{"formula": "HfO₂(-111) (monoclinic, chlorinated, terminal Cl 2.3/nm², bridging Cl 6.9/nm²)", "case": "cell footprint 1.31 nm²", "xc": "r2SCAN+rVV10", "remark": "includes the strain of a crowded layer", "slab HOMO energy vs. vacuum [eV]": -7.85, "slab CBM vs. vacuum [eV]": -4.20}
{"formula": "clean Si₀.₅Ge₀.₅(001)-(2×1) at the in-plane lattice constant of Si (−2.0% strain)", "case": "reaction PH3(g) → PH2* + H* (dissociative adsorption) at the two atoms of one dimer (bare Ge and bare Ge), cell cross-section 2.36 nm² parallel to the surface", "xc": "transition-state theory on HSE06-D3(BJ)//r2SCAN+rVV10", "remark": "r2SCAN+rVV10 missed its lab check on barriers; one random arrangement of the alloy", "log10 of the rate in s⁻¹ per unoccupied site for gas-phase reactant at 1 Torr crossing the barrier at 400 °C": 2.9, "log10 of the rate in s⁻¹ per unoccupied site for gas-phase reactant at 1 Torr crossing the barrier at 600 °C": 2.8, "log10 of the rate in s⁻¹ per unoccupied site for gas-phase reactant at 1 Torr crossing the barrier at 800 °C": 2.8, "log10 of the rate in s⁻¹ per unoccupied site for gas-phase reactant at 1 Torr crossing the barrier at 1000 °C": 2.8}
{"formula": "amorphous gallium zinc oxide with an atomic Ga:Zn ratio of 1:5", "case": "Zn atom (neighbours O at 1.89, 1.91, 1.99 and 2.05 Å; nearest metal Zn at 2.85 Å; 6.27 Å from the defect) at an O vacancy holding one H (charge 0; as H on metal; the missing O was bonded to 1 Ga and 3 Zn; nearest metals Ga at 1.7 Å, Zn at 2.2 Å, Zn at 2.3 Å, Zn at 2.7 Å and Zn at 3.3 Å)", "xc": "HSE06 on r2SCAN geometries", "remark": "not checked against measurements; a learned potential made the glass; it may ionize in a larger cell; the isotropic part lacks core polarization; this form is never the stable one in HSE06", "a_iso(⁶⁷Zn) [MHz]": 12.7, "⁶⁷Zn HFC tensor principal value of least magnitude [MHz]": 11.8, "principal value of A(⁶⁷Zn) with the second-largest magnitude [MHz]": 12.1, "⁶⁷Zn HFC tensor principal value of greatest magnitude [MHz]": 14.1}
{"formula": "amorphous SiO2 with one OH group to six Si (modelled as Si36O75H6)", "case": "reaction Si-OH + H2O → Si-OH + H2O of one molecule with one Si-OH bond, at one 1.62 Å bond picked as typical, with the attacked Si bonded to 4 O, and the leaving O to 1 H and 1 Si at an angle of 118° to the bond", "xc": "transition-state theory on r2SCAN+rVV10", "remark": "not checked against measurements; the glass is a bond-switching model; the highest of 2 saddles; no tunnelling or back reaction", "log10 of the pre-exponential factor in s⁻¹ at 900 °C, including the zero-point contribution": 12.8}
{"formula": "free pair of neutral chromium and cesium atoms", "case": "lowest electronic state identified", "xc": "scalar-relativistic r2SCAN", "highest occupied one-electron energy level at an internuclear separation of 0.3 Å [eV]": -3.99, "highest occupied one-electron energy level at an internuclear separation of 0.35 Å [eV]": -5.51, "highest occupied one-electron energy level at an internuclear separation of 0.4 Å [eV]": -4.64, "highest occupied one-electron energy level at an internuclear separation of 0.45 Å [eV]": -5.48, "highest occupied one-electron energy level at an internuclear separation of 0.5 Å [eV]": -4.95, "highest occupied one-electron energy level at an internuclear separation of 0.6 Å [eV]": -5.16}
{"formula": "ZnO", "case": "point defect Niᵢ", "xc": "r2SCAN", "remark": "a lower state may be missing", "unpaired electron count at charge +2": 2, "unpaired electron count at charge +1": 1, "unpaired electron count at charge 0": 0.0, "μ_Ni in the PAW sphere at defect charge state q = +2 [μ_B]": 1.57, "μ_Ni in the PAW sphere at defect charge state q = +1 [μ_B]": 0.88}
{"formula": "an isolated pair of neutral Ge and Y atoms", "case": "lowest electronic state found, relative to the separate atoms", "xc": "scalar-relativistic MP2", "remark": "not checked against measurements", "interaction potential at an internuclear distance of 1.5 Å [eV]": 18.12, "interaction potential at an internuclear distance of 1.8 Å [eV]": 3.912, "interaction potential at an internuclear distance of 2 Å [eV]": 0.391, "interaction potential at an internuclear distance of 2.2 Å [eV]": -1.024}
{"formula": "Ir(cyclo[CCHCHCHCH])(CO)2 adsorbed on Si-terminated IrSi(011) (axes b < a < c)", "xc": "rev-vdW-DF2", "Bader net charge Q_ads [e]": -1.48, "adsorbate-induced work function change, one adsorbate per 1.57 nm² [eV]": 0.10, "highest harmonic vibrational frequency of the adsorbate [cm^-1]": 3118}
{"formula": "HfO₂:Ce (Pca2₁, Ce on 6.25% of cation sites)", "case": "Hf₃₀Ce₂O₆₄ SQS (one configuration), (111) film strained biaxially by -2%, collective polarization reversal, o-t-o path", "xc": "LDA", "remark": "not checked against measurements; the tetragonal structure is distorted", "energy barrier for polarization reversal [meV per formula unit]": 61.4, "energy of the switched state referenced to the as-built state, dopants staying on the same sites [meV per formula unit]": 9.0, "switched charge density along c divided by two (P_s) [μC/cm2]": 57.7}
{"formula": "gas-phase reaction Ni(C2H4)(CO)3 → Ni(CO)3 + C2H4", "xc": "a collision-limit estimate on ωB97M(2)//PBE0-D3(BJ)", "remark": "not checked against measurements", "log10(k∞,max/s⁻¹) at 200 °C": 5.2, "log10(k∞,max/s⁻¹) at 300 °C": 7.4, "log10(k∞,max/s⁻¹) at 400 °C": 8.9}
{"formula": "amorphous multicomponent oxide with In, Ga and Zn cations in a mole ratio of 1:2:1", "case": "O atom (bonded to 2 Ga and 1 Zn; 2.55 Å from the defect) at interstitial H (charge -1; as a hydroxyl; nearest metals Zn at 2.5 Å, Zn at 2.5 Å, Zn at 2.5 Å, Ga at 3.2 Å and Ga at 3.2 Å)", "xc": "HSE06 on r2SCAN geometries", "remark": "such values missed their lab check; a learned potential made the glass; metals trap two of the electrons, and in HSE06 such forms are almost never as stable as charge +1; includes a lasting rearrangement of the glass", "nuclear quadrupole coupling constant C_Q of ¹⁷O [MHz]": 5.14}
{"formula": "polar dissociation of an isolated MnI(CO)₃ molecule to Mn(CO)₃⁺ and I⁻ by electron impact", "xc": "ωB97M-V//ωB97X-D3(BJ)", "remark": "not checked against measurements; a ground state's spin is unsure", "0 K thermochemical limit for the reaction [eV]": 6.16}